Computed values

formula, symmetry, method, incompressibility [GPa]
Y7ScMo8F48, R-3, r2SCAN+U, 7
MgTi2N3, Pnma, r2SCAN meta-GGA, 238